[r2SCAN+rVV10] P42/nmc Hf₀.₅Zr₀.₅O₂ containing 12.5 cation% Al, 6.25 cation% Ti and compensating vacancies on 3.12% of O sites, relaxed lattice parameters and positions (zero stress), one Hf₁₃Zr₁₃Al₄Ti₂O₆₂ SQS, no configurational averaging (remark: not checked against measurements): calculated electronic band gap (counting any defect levels) = 3.46 eV
[HSE06 on r2SCAN+rVV10 geometries] ZrO₂ doped with 12.5% Ta (cation-site basis) in the polar orthorhombic Pca2_1 phase, with 3.12% cation vacancies (cation-site basis) as charge compensation, zero stress, single Zr₂₇Ta₄O₆₄ SQS, homogeneous polarization switching via Pbcm, O ions crossing the cation planes: calculated electronic band gap (at the transition state) = 4.80 eV
[r2SCAN+rVV10] Ba-doped monoclinic HfO₂ (P21/c) with Ba on 3.12% of cation sites and charge-compensating vacancies on 1.56% of O sites, lattice-matched to the polar phase's (001) plane under +1% biaxial strain, own minimum-energy orientation, cation disorder from a single Hf₃₁BaO₆₃ SQS (remark: not checked against measurements): calculated electronic band gap (counting any defect levels) = 4.59 eV
[HSE06 on r2SCAN+rVV10 geometries] Pca2₁ ZrO₂ with 6.25% Sc on cation sites, compensated by vacancies on 1.56% of O sites, film orientation (001), biaxial strain -1%, one Zr₃₀Sc₂O₆₃ SQS, switching path: uniform, via Pbcm, oxygen through the cation planes: calculated electronic band gap (at the transition state) = 4.78 eV
[HSE06 on r2SCAN+rVV10 geometries] B-substituted wurtzite AlN (4.17% cation-site substitution), (0001) film, +1% biaxial strain, one Al₄₆B₂N₄₈ SQS, lowest-barrier unconstrained switching path found, 48 f.u.: calculated electronic band gap (at the transition state) = 5.08 eV
[r2SCAN+rVV10] (010)-oriented 180° domain boundary in polar orthorhombic ZrO₂, space group Pca2_1, tetragonal distortion pattern preserved, polar layers aligned, strain perpendicular to the polar axis of 0% along a and -1.5% along b (remark: not checked against measurements): calculated electronic band gap (of a single domain, on the supercell's k-mesh) = 4.38 eV, calculated electronic band gap (with the walls, on the supercell's k-mesh) = 4.32 eV, valence-band offset relative to a single domain = 0.08 eV, ΔEc relative to a single domain = 0.02 eV
[HSE06 on r2SCAN+rVV10 geometries] polar o-ZrO₂ co-doped on the cation sublattice with Y (12.5%) and Nb (12.5%), zero stress, single Zr₂₄Y₄Nb₄O₆₄ SQS, homogeneous polarization switching via Pbcm, O ions crossing the cation planes: calculated electronic band gap (at the transition state) = 4.57 eV
[HSE06 on r2SCAN+rVV10 geometries] antipolar orthorhombic (Pbca) HfO₂ co-doped with 6.25 cat.% Y and 6.25 cat.% Ta, relaxed lattice parameters and positions (zero stress), one Hf₂₈Y₂Ta₂O₆₄ SQS, no configurational averaging (remark: not checked against measurements): calculated electronic band gap (counting any defect levels) = 5.40 eV
[PBEsol] Hf₀.₅Zr₀.₅O₂:La,Ce (P21/c monoclinic), La on 12.5% and Ce on 6.25% of cation sites, compensating vacancies on 3.12% of O sites, relaxed lattice parameters and positions (zero stress), one Hf₁₃Zr₁₃La₄Ce₂O₆₂ SQS, no configurational averaging (remark: not checked against measurements): calculated electronic band gap (counting any defect levels) = 1.99 eV
[HSE06] lanthanum and molybdenum co-doped tetragonal-phase HfO₂ (P42/nmc), at 6.25% and 3.12% of cation sites, respectively, relaxed lattice parameters and positions (zero stress), one Hf₂₉La₂MoO₆₄ SQS, no configurational averaging (remark: not checked against measurements; the tetragonal cell is distorted, and is tetragonal only on average): calculated electronic band gap (counting any defect levels) = 4.07 eV
[LDA] antipolar orthorhombic (Pbca) Hf₀.₅Zr₀.₅O₂ co-doped with 3.12 cat.% Gd and 3.12 cat.% Ta, relaxed lattice parameters and positions (zero stress), one Hf₁₅Zr₁₅GdTaO₆₄ SQS, no configurational averaging (remark: not checked against measurements; 4f levels left out): calculated electronic band gap (counting any defect levels) = 3.73 eV
[HSE06 on r2SCAN+rVV10 geometries] rhombohedral bismuth scandate (R3c): calculated electronic band gap = 4.25 eV
[HSE06 on r2SCAN+rVV10 geometries] Ti-substituted Pbca ZrO₂ (antipolar orthorhombic), Ti/(all cations) = 6.25%, lattice-matched to the polar phase's (001) plane under -3% biaxial strain, own minimum-energy orientation, cation disorder from a single Zr₃₀Ti₂O₆₄ SQS (remark: not checked against measurements): calculated electronic band gap (counting any defect levels) = 4.70 eV
[r2SCAN+rVV10] Sc-substituted wurtzite GaN (41.7% cation-site substitution), (0001) growth plane, 0% biaxial strain, disorder represented by a single quasi-random Ga₂₈Sc₂₀N₄₈ supercell (remark: the same calculation in HSE06 missed its lab check): calculated electronic band gap (counting any defect levels) = 3.02 eV
[r2SCAN] antipolar orthorhombic (Pbca) Hf0.5Zr0.5O2 with Ti on 6.25% of the cation sites, clamped to the polar phase's (111) plane at -1% biaxial strain, in its own lowest orientation, one quasi-random Hf15Zr15Ti2O64 cell (remark: not checked against measurements): calculated electronic band gap (counting any defect levels) = 3.42 eV
[DD-PBE0 on r2SCAN+rVV10 geometries] rutile TiO2 with 2 Nd for Ti and 1 O vacancy in 12 formula units, lowest arrangement found, stress-free, space group P1 (remark: not checked against measurements; the rutile cell is partly reconstructed; the rutile cell can't hold a distortion that may lower it; 4f levels left out): calculated electronic band gap = 3.82 eV